* isolated system of one neutral scandium atom and one neutral bromine atom, lowest state found, E(AB) − E(A) − E(B): scalar-relativistic MP2 (remark: not checked against measurements) interaction energy (2.2 Å apart) -3.889 eV
* amorphous In-Al-O (In:Al = 2:1): hybrid DFT (HSE06) (remark: a learned potential made the glass; not checked against measurements; this method's gaps are too narrow, to judge by measurements on In-Ga-Zn oxides; larger cells give narrower gaps) calculated gap with tail states 2.67 eV
* bare Cu(111), ordered monolayer of the phosphonic acid C6H7O3P (R-PO(OH)2 → RPO3* + H2, R = phenyl): BEEF-vdW on rev-vdW-DF2 geometries (remark: not checked against measurements; a small difference, which magnifies errors; at one density or more, includes a rearrangement of the surface; at one density or more, without spin, though the layer may be magnetic) reaction energy per added molecule (on going from 4.55 to 5.21 per nm², negative if favourable) 8.4 eV
* amorphous In-Ga-Zn oxide (In:Ga:Zn = 1:3:6), O atom (neighbours Zn at 1.93 Å (which has 4 O), Zn at 1.95 Å (4 O), Zn at 2.01 Å (5 O), In at 2.45 Å (4 O); 3.71 Å from the defect) at an O vacancy holding one H (charge -1; as H on metal; the missing O was bonded to 1 In, 1 Ga and 2 Zn; nearest metals Ga at 1.9 Å, Zn at 2.0 Å, Zn at 2.3 Å, In at 2.9 Å and Zn at 3.5 Å): LAK on r²SCAN geometries (remark: such values missed their lab check; a learned potential made the glass; it may ionize in a larger cell; metals trap two of the electrons, and in HSE06 such forms are almost never as stable as charge +1) quadrupole coupling C_Q of ¹⁷O -2.65 MHz, field-gradient asymmetry η 0.53
* alpha-quartz SiO2 [P3221], Al on Si's site next to As on Si's site, charge 0, C1 symmetry: DFT (r2SCAN) mean distance from Al to 3 O neighbours (for the defect's Al) 1.717 Å, net spin moment 0 μB
* polar orthorhombic Hf0.5Zr0.5O2 whose cation sites are 6.25% La and 3.12% Ge, with 1.56% of the O sites vacant to compensate, stress-free, one Zr15Hf14La2GeO63 SQS, monodomain, 1 = long axis, 3 = polarization direction with fluorite as the nonpolar reference: hybrid DFT (HSE06) (remark: not checked against measurements) piezoelectric constant e33 -1.13 C/m², piezoelectric constant e31 -1.71 C/m², piezoelectric constant e32 -1.30 C/m², piezoelectric constant e15 -0.21 C/m², piezoelectric constant e24 0.61 C/m²
* surface reaction CH2C(C)CH_ads → CH2CC_ads + CH_ads on Ru(0001) with an O precoverage of 3.9 × 10¹⁴ atoms/cm², slab cell with a surface area of 1.02 nm²: r²SCAN+rVV10//rev-vdW-DF2 (remark: the same calculation in rev-vdW-DF2 missed its lab check on clean surfaces' barriers) activation barrier from the adsorbed reactant 0.90 eV, reverse activation barrier from the separately adsorbed products 1.20 eV, energy of the transition state less that on the clean surface, both relative to the gas 0.91 eV
* gallium(III) nitride (GaN) [P6_3mc, no. 186], recoil event initiated on the gallium sublattice, hexagonal wurtzite lattice, struck atom bound to 4 nitrogen atoms, cell of 192 atoms at 0 K, knocked away from one of them at roughly 3° to the bond line, 67° from heading straight for a bonded atom and 72° from the hexagonal axis, initial line of flight missing the gallium atom 4.3 Å ahead by 1.3 Å, a single recoil of 24.8 eV: DFT (r2SCAN) (remark: not checked against measurements) potential energy over the perfect crystal's (at the trajectory's highest frame) 19.69 eV
* isolated system of one neutral cadmium atom and one neutral tungsten atom, positive sign corresponds to δ+ on W, lowest electronic state obtained: scalar-relativistic r²SCAN dipole moment (1.5 Å apart) 2.70 D, dipole moment (1.6 Å apart) 2.36 D, dipole moment (1.8 Å apart) 0.20 D, dipole moment (2 Å apart) 0.42 D, dipole moment (2.2 Å apart) 0.47 D, dipole moment (2.4 Å apart) 0.41 D
* the gas-phase dissociative electron attachment e⁻ + ZnEtBr → ZnEt⁻ + Br: PBE0-D3(BJ)//ωB97X-D3(BJ) (remark: not checked against measurements) thermochemical threshold energy at 0 K 3.34 eV
* beta-Ga2O3 [C2/m], N on O's site next to a vacancy of Ga, charge -1, spin 1/2, on the Ga site with 4 O at a mean 1.84 Å and the O site with 3 Ga at a mean 1.87 Å, about C1 symmetry, nucleus: Ga with 6 O at 1.89 to 2.14 Å, 4.28 Å from the atom with the most spin: hybrid DFT (HSE06) (remark: this charge is never the stable one; the isotropic part lacks core polarization) isotropic ⁶⁹Ga hyperfine coupling a 7.41 MHz, axial ⁶⁹Ga hyperfine coupling b (A∥ = a + 2b) 1.04 MHz
* gas-phase dissociation WOF4(NHMe2) → WOF3(NHMe2) + F: r²SCAN-D4//ωB97X-D3(BJ) (remark: not checked against measurements) bond dissociation energy at 0 K 5.26 eV
* self-trapped holes (a peroxide at charge +2) in amorphous In-Zn oxide (In:Zn = 1:2), mean over sites at the top of the valence band, Fermi level at the conduction band minimum, against the perfect film: DFT (r2SCAN) (remark: a learned potential made the glass; not checked against measurements, and a related check on crystals missed) formation energy (charge +2) 2.37 eV
* bixbyite indium sesquioxide [Ia-3, no. 206], Ca dopant on an In site (Ca_In), charge +1, spin 1, on the In site with 6 O at a mean 2.18 Å, about Ci symmetry, nucleus: Ca with 6 O at 2.28 to 2.37 Å, part of the defect, 2.37 Å from the atom with the most spin: hybrid DFT (HSE06) (remark: a lower, rearranged state exists) quadrupole coupling eQVzz/h of ⁴³Ca -4.75 MHz, field-gradient asymmetry η 0.54, net spin on the atom (in its Voronoi cell) -0.006 electrons, net s spin on the atom (in its PAW sphere) -0.002 electrons, net d spin on the atom (in its PAW sphere) -0.004 electrons
* amorphous indium gallium zinc oxide with an atomic ratio of In:Ga:Zn = 1:1:2, Zn atom (neighbours O at 1.88, 1.88 and 2.01 Å; nearest metal Zn at 2.91 Å; 1.94 Å from the defect) at an O vacancy (charge +2; the missing O was bonded to 1 Ga and 2 Zn; nearest metals Zn at 1.9 Å, Zn at 2.1 Å, Ga at 2.6 Å, Ga at 3.1 Å and Zn at 3.2 Å): DFT (r2SCAN) (remark: such values missed their lab check; a learned potential made the glass) quadrupole coupling C_Q of ⁶⁷Zn 45.3 MHz, field-gradient asymmetry η 0.69
* interstitial O in amorphous In-Ga-Zn-O with an In:Ga:Zn atomic ratio of 3:2:1, at a site where it rests at charge 0 as a peroxide ion, with O bonded to In at 2.13 Å, and O bonded to In at 2.26 Å, In at 2.36 Å, In at 2.37 Å, Fermi level at the conduction band minimum, against ½O2: DD-PBE0 (remark: a learned potential made the glass; not checked against measurements, and a related check on crystals missed; one site in one model) formation energy (charge 0) 0.54 eV, formation energy (charge -2) -1.41 eV
* Si dangling bond (backed by two Ge and one Si) with added NH2 near the interface of HfO2/SiO2 on Si0.75Ge0.25(001) strained to Si, depth 0.6 Å in Si0.75Ge0.25, interface 4 = lower (001) Si0.75Ge0.25 face meeting SiO2: DFT (r2SCAN) (remark: one site in one model; the site was built around H, so may be tight; a lower structure may be missing; the passivant also bonds to other atoms; not checked against measurements) passivation reaction energy (negative if exothermic) exchanging atoms with N2 molecules and H2 molecules (Fermi level at mid-gap of Si0.75Ge0.25) -1.77 eV, passivation reaction energy (negative if exothermic) from NH3, releasing 1/2 H2 (Fermi level at mid-gap of Si0.75Ge0.25) -0.78 eV
* gas-phase reaction Si(NMe2)3(dmp) → Si(NMe2)3 + dmp, dmp: 3-dimethylaminopropyl: PBE0-D3(BJ) (remark: not checked against measurements) bond dissociation enthalpy at 298 K 356.0 kJ/mol, reaction entropy at 298 K and 1 bar 230 J/(mol K)
* fluorinated wurtzite ZnO(10-10), with 11.9 F per nm², ligand transfer F* + Zn(C2H5)2 → C2H5* + ZnF(C2H5), which hands C2H5 to a top Zn atom (originally bonded to 4 F and 1 O), 1.34 nm² cell: r²SCAN+rVV10 (remark: its electronic state is in doubt; the surface is metastable, as it has a lower form) zero-point correction to the adsorption energy before reaction -0.01 eV
* InGaZnO4 in the amorphous phase, In atom (bonded to 6 O and 1 H; to 6 O without the defect; 1.93 Å from the defect) at interstitial H (charge -1; as H on metal; nearest metals Zn at 1.7 Å, In at 1.9 Å, Zn at 2.4 Å, In at 3.1 Å and Ga at 3.5 Å): HSE06 on r²SCAN geometries (remark: such values missed their lab check, which had only other elements; a learned potential made the glass; usually not the lowest form at this charge) quadrupole coupling C_Q of ¹¹⁵In 165 MHz
* diamond cubic Si [Fd-3m], interstitial Cr, charge +1, 5 unpaired electrons, no free-carrier scattering, 1e20 defects/cm³: HSE06 (partly with r²SCAN force constants) + T-matrix and Boltzmann transport (remark: the same calculation in r2SCAN missed its lab check on dopants that give free carriers; leaves out scattering by the defect's spin or reorientation) lattice thermal conductivity at 300 K (with only the defect's force-constant change, as if it had no mass) 145 W/(m K)
* MgHg [Pm-3m], r2SCAN structure: PBEsol + Boltzmann transport with a constant relaxation time (remark: the same calculation in r2SCAN missed its lab check on Hall coefficients for a constant mean free path; the mean Hall coefficient's sign depends on the scattering that is assumed) ordinary weak-field Hall coefficient at 295 K (negative if electron-like) -0.046 ×10⁻¹⁰ m³/C
* Ni2Ge [P63/mmc], r2SCAN structure: LAK (remark: the lattice has imaginary phonons at 295 K in one or more functionals) ballistic conductance per area (across the (0001) plane) 0.786 ×10¹⁵ S/m², ballistic conductance per area (across the (10-10) plane) 0.939 ×10¹⁵ S/m², ballistic conductance per area (across the (11-20) plane) 0.919 ×10¹⁵ S/m², ballistic conductance per area (across the (10-11) plane) 0.887 ×10¹⁵ S/m²
* tungsten disilicide (WSi2) [I4/mmm, no. 139], randomly distributed O interstitials, 3.2 defects per 100 lattice sites: DFT-PBEsol root-mean-square displacement of the atoms from their lattice sites 0.10 Å, largest principal strain against the perfect crystal at equal volume (in any cell, uncertain by up to 2 points) 0.6 %, mean number of Si neighbors of an interstitial 2.2, mean number of W neighbors of an interstitial 2